## monoclinic Cs₃K₃Br₂ClI₃ (Cm, #8)
r2SCAN meta-GGA results
ΔEf: -2.0 eV/atom

## trigonal SrCa₂As₂ (P3̄m1, #164), ε_biax = -2.4% in the (0001) plane
r2SCANh results
theoretical minimum vertical band gap: 2.675 eV

## tetragonal CoLi₇ (I4/mmm, #139)
PBEsol+SOC results
magnetic moment per atom: 0.2 μB/atom

## tetragonal Mg₃ZrRh₄ (P4/mmm, #123)
r2SCAN+rVV10 results
ΔEf: -0.7 eV/atom

## orthorhombic Ca₃SnF₂ (Cmcm, #63), ε_biax = +0.8% in the (001) plane
HSE06 hybrid DFT results
theoretical band gap: 1.5 eV

## L12 Ni₃Ge, under uniaxial strain of -0.8% in the [111] direction
HSE06 hybrid DFT results
average DOS within approximately ±0.2 eV of the Fermi level: 0.352 states/eV per atom
mean magnitude of the group velocity on the Fermi surface: 1.882 10⁵ m/s
E_strained − E_unstrained: 0.644 meV per atom
uniaxial stress (tension positive): -2.384 GPa

## tetragonal PbB₂S₄ (I422, #97)
DFT-LDA results
remark: doubtful
directionally averaged hole effective mass (harmonic mean): 1.108 m_0

## orthorhombic TiNb₂C₂ (Immm, #71)
MACE-MPA-0 (machine-learned potential) results
isotropic shear modulus μ (Hill approximation): 107.5 GPa
Hill Young's modulus EH: 271.5 GPa
polycrystalline Poisson's ratio ν (Hill average): 0.263
vL (polycrystal): 7.073 km s⁻¹
transverse acoustic velocity vT in polycrystalline form: 4.011 km s⁻¹
Debye temperature from elastic constants: 567.5 K

## cubic ordered Mg₀.₅Cd₀.₅In₂O₄ (F4̄3m, #216)
HSE06 hybrid DFT results
theoretical minimum vertical band gap: 3.074 eV

## orthorhombic KTlGeCl₅Br (Imm2, #44)
DFT (PBEsol) results
volume per atom: 26 Å³ per atom

## orthorhombic Lu₃TaO₇ (C222₁, #20), at the lattice parameters of La₃TaO₇
r2SCAN meta-GGA results
remark: without LO-TO splitting
highest optical phonon frequency at Γ: 784 cm^-1

## hexagonal SrPdSb (P6̄m2, #187), +3% axial strain along [11̄00] at fixed cross-section
LAK results
average DOS within approximately ±0.2 eV of the Fermi level: 0.523 states/eV per atom
mean magnitude of the group velocity on the Fermi surface: 5.832 10⁵ m/s
uniaxial stress (tension positive): 3.220 GPa

## CuAu-ordered Ga₀.₅Al₀.₅N
r2SCAN-L results
volume per atom: 11 Å³ per atom

## cubic MnCo₂Al (Fm3̄m, #225), ε_biax = -1.2% in the (111) plane
AM05 results
average DOS within approximately ±0.2 eV of the Fermi level: 0.522 states/eV per atom
mean magnitude of the group velocity on the Fermi surface: 1.574 10⁵ m/s
near-EF spin polarization: 84.87 %
max. atomic spin moment ms: 2.569 Bohr magnetons
E_strained − E_unstrained: 5.245 meV per atom
mean in-plane stress σ∥ (positive = tensile): -6.184 GPa

## cubic Nb₆RhNi (Pm3̄, #200)
HSE06 hybrid DFT results
ΔEf: -0.2 eV/atom

## orthorhombic ScGa₂ (Cmcm, #63)
HSEsol results
average DOS within approximately ±0.2 eV of the Fermi level: 0.402 states/eV per atom

## orthorhombic ordered Ge₀.₅Si₀.₅O₂ (Cmmm, #65)
DFT (PBEsol) results
remark: without LO-TO splitting
highest optical phonon frequency at Γ: 879 cm^-1

## tetragonal K₂PBr₅ (I4mm, #107), at the lattice parameters of K₂PCl₅
r2SCAN meta-GGA results
mean nearest-neighbour (NN) spacing: 2.657 angstrom
average distance from the Br site to its first coordination shell: 2.476 angstrom

## monoclinic CoNiCu₁₀ (C2/m, #12)
r2SCAN meta-GGA results
volume per atom: 11 Å³ per atom

## tetragonal B₃N₂As (I4̄m2, #119), -3.6% axial strain along [001] at fixed cross-section
DSH results
theoretical minimum vertical band gap: 1.958 eV

## orthorhombic Ra₃BaO₄ (Cmmm, #65), at the lattice parameters of Ra₃SrO₄
r2SCAN+D4 results
static dielectric constant: 63

## rhombohedral CdGa₄Sb₄Te (R3m, #160)
r2SCAN+D3(BJ)-ATM results
electron effective mass m*: 0.03 m_0

## rhombohedral HgGa₄P₄Se (R3m, #160), +1.5% (0001) biaxial strain, out-of-plane dimension fixed
DFT (PBEsol) results
lowest optical phonon frequency at Γ (imaginary shown as negative): 25.04 cm^-1

## LN-type zinc metatitanate
r2SCAN meta-GGA results
volume per atom: 10 Å³ per atom

## orthorhombic Cd₂OS (Pnma, #62)
DFT-LDA results
remark: doubtful: it includes the strain energy of another functional's geometry
ΔEf: -0.9 eV/atom

## monoclinic K₅AuI₂Br₂ (Cm, #8)
BLYP results
remark: doubtful: it includes the strain energy of another functional's geometry
alloy formation enthalpy from the C2/m parent compounds K₅AuI₄ and K₅AuBr₄: 4.907 meV per atom

## PdNi4 (I4/m)
HSE06 hybrid DFT results
remark: doubtful: it relaxed to a cell whose proportions differ from the given one's by over 8%
theoretical band gap: 0.0 eV

## trigonal Nb₂WVC₄ (P3m1, #156)
DFT (PBEsol) results
elastic constant C33: 765.7 GPa
elastic constant C44: 84.78 GPa
polycrystalline Poisson's ratio ν (Hill average): 0.305
vL (polycrystal): 7.355 km s⁻¹
transverse acoustic velocity vT in polycrystalline form: 3.896 km s⁻¹
Debye temperature from elastic constants: 591.9 K

## cubic Mo₃Pb (Pm3̄n, #223)
DFT (PBEsol) results
ΔEf: 0.4 eV/atom

## tetragonal LiIn₃P₂Se₂ (P4̄m2, #115)
MACE-MPA-0 (machine-learned potential) results
lowest optical phonon frequency at Γ (imaginary shown as negative): 47.79 cm^-1

## trigonal Si₅Sn (P3m1, #156)
LAK results
directionally averaged hole effective mass (harmonic mean): 0.213 m_0

## orthorhombic TiRu₂AgAl₂ (Cmmm, #65)
LAK results
remark: doubtful: it includes the strain energy of another functional's geometry
ΔEf: -0.5 eV/atom